Simulation summary

With r2SCAN+rVV10, we obtain for C₈H₁₀N₂O₇S [P1̄] an electrons per atom (filled shells, C 2p) of 2.5, a band centre from the valence band top (filled shells, C 2p) of -5.30 eV, an electrons per atom (filled shells, H 1s) of 0.5, a band centre from the valence band top (filled shells, H 1s) of -7.53 eV, an electrons per atom (filled shells, O 2p) of 4.8 and a band centre from the valence band top (filled shells, O 2p) of -4.21 eV.
With r2SCAN+U, we obtain for IrKO₆Pu [Imma] an electrons per atom (filled shells, Ir 5d) of 6.2, a band centre from the Fermi level (filled shells, Ir 5d) of -4.61 eV, an electrons per atom (filled shells, O 2p) of 4.6 and a band centre from the Fermi level (filled shells, O 2p) of -3.52 eV.
Calculations on ZnMn₃O₇·3H₂O [R3̄] with r2SCAN+U+rVV10 yield an electrons per atom (filled shells, H 1s) of 0.4 and a band centre from the valence band top (filled shells, H 1s) of -7.12 eV.
With DFT (r2SCAN), we obtain for AcO₄RbSi [P2₁/m] an electrons per atom (filled shells, Rb 4p) of 5.9, a band centre from the valence band top (filled shells, Rb 4p) of -9.13 eV, an electrons per atom (filled shells, Ac 6d) of 1.1, a band centre from the valence band top (filled shells, Ac 6d) of -2.23 eV, an electrons per atom (filled shells, Ac 5f) of 0.4 and a band centre from the valence band top (filled shells, Ac 5f) of -1.86 eV.
Calculations on AgAuMg₃ [C2/m] with DFT (r2SCAN) yield an electrons per atom (filled shells, Ag 4d) of 9.9, a band centre from the Fermi level (filled shells, Ag 4d) of -5.39 eV, an electrons per atom (filled shells, Au 5d) of 9.8 and a band centre from the Fermi level (filled shells, Au 5d) of -5.17 eV.
Calculations on AuInPt₁₄ [Amm2] with DFT (r2SCAN) yield an electrons per atom (filled shells, In 5p) of 2.2 and a band centre from the Fermi level (filled shells, In 5p) of -4.94 eV.
Calculations on Rh₃Sb₂Sr₂ [C2/m] with DFT (r2SCAN) yield an electrons per atom (filled shells, Rh 4d) of 8.7, a band centre from the Fermi level (filled shells, Rh 4d) of -2.01 eV, an electrons per atom (filled shells, Sb 5s) of 1.6, a band centre from the Fermi level (filled shells, Sb 5s) of -10.06 eV, an electrons per atom (filled shells, Sb 5p) of 3.7 and a band centre from the Fermi level (filled shells, Sb 5p) of -3.56 eV.
With DFT (r2SCAN), we obtain for LaSc2Ga6 [P6/mmm] an electrons per atom (filled shells, La 5d) of 2.3, a band centre from the Fermi level (filled shells, La 5d) of -2.29 eV, an electrons per atom (filled shells, La 4f) of 0.1, a band centre from the Fermi level (filled shells, La 4f) of -1.78 eV, an electrons per atom (filled shells, Sc 3d) of 1.7 and a band centre from the Fermi level (filled shells, Sc 3d) of -1.34 eV.
Calculations on C₁₃H₁₈ClNO [P1̄] with r2SCAN+rVV10 yield an electrons per atom (filled shells, N 2p) of 3.3, a band centre from the valence band top (filled shells, N 2p) of -4.83 eV, an electrons per atom (filled shells, Cl 3p) of 4.9 and a band centre from the valence band top (filled shells, Cl 3p) of -2.68 eV.
Calculations on B₆Ba₇O₁₈Sc [R3̄] with DFT (r2SCAN) yield an electrons per atom (filled shells, Ba 5p) of 5.9, a band centre from the Fermi level (filled shells, Ba 5p) of -10.49 eV, an electrons per atom (filled shells, Sc 3d) of 1.2, a band centre from the Fermi level (filled shells, Sc 3d) of -3.30 eV, an electrons per atom (filled shells, B 2p) of 1.1 and a band centre from the Fermi level (filled shells, B 2p) of -3.88 eV.
Calculations on SbSe₄Tl₅ [C2/m] with r2SCAN+rVV10 yield an electrons per atom (filled shells, Se 4p) of 4.5 and a band centre from the valence band top (filled shells, Se 4p) of -2.52 eV.
With r2SCAN+rVV10, we obtain for C₁₂H₈N₂O₅ [C2/c] an electrons per atom (filled shells, N 2p) of 1.9 and a band centre from the valence band top (filled shells, N 2p) of -7.92 eV.
With DFT (r2SCAN), we obtain for BaCuLuSSe₂ [Cmcm] an electrons per atom (filled shells, Ba 5p) of 6.0, a band centre from the valence band top (filled shells, Ba 5p) of -13.13 eV, an electrons per atom (filled shells, Lu 5d) of 2.0, an electrons per atom (filled shells, Lu 4f) of 14, a band centre from the valence band top (filled shells, Lu 4f) of -4.81 eV and an electrons per atom (filled shells, Cu 3d) of 9.7.
Calculations on SrTiO3 [P4mm] with DFT (r2SCAN) yield an electrons per atom (filled shells, Ti 3d) of 2.0, a band centre from the valence band top (filled shells, Ti 3d) of -3.40 eV, an electrons per atom (filled shells, O 2p) of 5.1 and a band centre from the valence band top (filled shells, O 2p) of -2.32 eV.
Calculations on chalcopyrite As₂MgSn with r2SCAN+rVV10 yield an electrons per atom (filled shells, Sn 5s) of 1.3, a band centre from the valence band top (filled shells, Sn 5s) of -7.77 eV, an electrons per atom (filled shells, Sn 5p) of 2.2, an electrons per atom (filled shells, As 4s) of 1.7, a band centre from the valence band top (filled shells, As 4s) of -10.34 eV and an electrons per atom (filled shells, As 4p) of 4.1.
With DFT (r2SCAN), we obtain for IrLa₂O₂P₂Ru [P4̄m2] an electrons per atom (filled shells, Ir 5d) of 7.8, a band centre from the Fermi level (filled shells, Ir 5d) of -4.05 eV, an electrons per atom (filled shells, P 3p) of 3.4, a band centre from the Fermi level (filled shells, P 3p) of -4.87 eV, an electrons per atom (filled shells, O 2p) of 4.6 and a band centre from the Fermi level (filled shells, O 2p) of -4.25 eV.